Simulation summary

At the LAK on r2SCAN geometries level, an O atom (bonded to 1 In and 2 Ga; 3.01 Å from the defect) at an O vacancy holding one H (charge +1; as H on metal; the missing O was bonded to 2 Ga and 1 Zn; nearest metals Ga at 1.7 Å, Zn at 1.9 Å, Ga at 2.1 Å, Ga at 2.9 Å and In at 3.5 Å) in amorphous multicomponent oxide with In, Ga and Zn cations in a mole ratio of 1:3:2 (remark: such values missed their lab check; a learned potential made the glass) shows a quadrupole coupling C_Q of ¹⁷O of 4.73 MHz.

According to rev-vdW-DF2, adsorbed N(CH3)2 on the (110) surface of tungsten (surface cell area 1.14 nm²) has a work function (3.5 per nm²) of 3.25 eV, a mean Bader charge per adsorbate (3.5 per nm²) of -0.58 e, a work function (5.3 per nm²) of 3.02 eV and a mean Bader charge per adsorbate (5.3 per nm²) of -0.53 e.

According to CCSD(T)//ωB97X-D3(BJ), the electron-impact fragmentation of GeF2Br2 gas into the cation GeFBr2⁺ and the atomic anion F⁻ (remark: not checked against measurements) has a thermochemical threshold energy at 0 K of 10.33 eV.

According to DD-PBE0 on r2SCAN+rVV10 geometries, the Ruddlesden-Popper phase Ca3Hf2O7 ((001) film at 0% biaxial strain, space group Cmc21) (remark: not checked against measurements) has a calculated band gap of 6.81 eV.

At the r²SCAN level, a cobalt monovacancy in CoSi2 (cobalt silicide) [Fm-3m, cubic] (remark: not checked against measurements) shows a migration volume of 6.3 Å³ and a magnitude of the saddle's imaginary frequency of 4.1 THz.

At the ωB97M-V//ωB97X-D3(BJ) level, gaseous InHMeCl (name: chlorohydrido(methyl)indium) shows a root-mean-square radius of the extra electron's orbital in the relaxed anion of 2.1 Å.

At the r2SCAN-D4//ωB97X-D3(BJ) level, the gas-phase dissociative electron attachment e⁻ + Mo(NtBu)Me → MoMe + NtBu⁻ (remark: not checked against measurements) shows a thermochemical threshold energy at 0 K of 3.76 eV.

According to r2SCAN+rVV10, BaTiO3 (perovskite, 8 f.u.) with Nb-for-Ti substitution (×2) and Ba vacancy (×1) (most stable of the configurations tested, unstressed, monoclinic Cm) (remark: not checked against measurements) has a share of O in the valence band edge of 0.99, a share of Ti in the conduction band edge of 0.58, a share of Nb in the conduction band edge of 0.35 and a share of O in the conduction band edge of 0.06.

According to HISS, a vanadium dopant on a hafnium site in monoclinic HfO2 (overall spin moment 0 μB when the defect charge is +1, 1 μB when it is 0) (remark: this method missed its lab check) has a transition level above valence band (+1/0) of 1.62 eV and a transition level below conduction band (+1/0) of 4.96 eV.

According to rev-vdW-DF2, the surface dissociation step NCCN(ad) → 2 CN(ad) on rhodium(111) (remark: not checked against measurements) has a reaction energy (each species adsorbed separately) of -0.64 eV.

According to r2SCAN+rVV10, an unsupported (11-20) nanosheet of 8 cation layers taken from the wurtzite polymorph of ZnO (P6_3mc) (pristine surface) (remark: not checked against measurements) has a surface energy (mean of both faces) of 1.35 J/m², an energy relative to the bulk wurtzite (P63mc) phase of 306.6 meV per cation and a magnitude of the difference between its faces' vacuum levels of 0.01 eV.

According to HSE06, Y3In5 [Cmcm] (r2SCAN structure, axes b < a < c) has a product ρλ of resistivity and mean free path (constant mean free path, along a) of 21.3 ×10⁻¹⁶ Ω m², a product ρλ of resistivity and mean free path (constant mean free path, along b) of 31.1 ×10⁻¹⁶ Ω m², a product ρλ of resistivity and mean free path (constant mean free path, along c) of 22.3 ×10⁻¹⁶ Ω m² and a product ρλ of resistivity and mean free path (constant mean free path, from the conductivity's mean over directions) of 24.2 ×10⁻¹⁶ Ω m².

At the r²SCAN level, an O atom (bonded to 2 Ga and 1 Zn; 2.86 Å from the defect) at an O vacancy holding one H (charge +1; as H on metal; the missing O was bonded to 1 In, 1 Ga and 1 Zn; nearest metals Ga at 1.8 Å, Zn at 2.1 Å, In at 2.4 Å, Zn at 3.0 Å and Ga at 3.5 Å) in amorphous InGaZnO4 (remark: such values missed their lab check; a learned potential made the glass; includes a lasting rearrangement of the glass) shows a quadrupole coupling C_Q of ¹⁷O of 4.71 MHz and a field-gradient asymmetry η of 0.48.

At the CCSD(T)//ωB97X-D3(BJ) level, dissociative electron capture by gaseous PbOF to give PbO + F⁻ (remark: not checked against measurements) shows a thermochemical threshold energy at 0 K of -0.76 eV.

At the r2SCAN ΔSCF on HSE06 geometries level, a Hf atom (bonded to 7 O at 2.04 to 2.29 Å; 2.5 Å from the defect's centre; 1.4 Å into the orthorhombic Hf0.5Zr0.5O2 from the interface) at an O vacancy (charge +2; 0.7 Å into the amorphous SiO2 from the interface) in a stack of Hf0.5Zr0.5O2 (orthorhombic, (100) orientation) on SiO2 (amorphous) (remark: atoms' shifts narrowly missed their lab check; one small model of the interface; the alloy is an ordered stand-in; atoms move off their sites; the frozen core made Hf's shifts 21% too large in test molecules) shows a core-level Hf 4f binding-energy shift (relative to the mean line inside the orthorhombic Hf0.5Zr0.5O2 without the defect) of 0.69 eV.

According to HSE06, an aluminum dopant on a tin site paired with an oxygen monovacancy in cassiterite (SnO2) (charge +2, spin 1/2, about Cs symmetry, nucleus: Al with 5 O at 1.79 to 2.03 Å, part of the defect, 2.03 Å from the atom with the most spin) (remark: the isotropic part lacks core polarization) has an isotropic ²⁷Al hyperfine coupling a of -16.3 MHz and an axial ²⁷Al hyperfine coupling b (A∥ = a + 2b) of 0.99 MHz.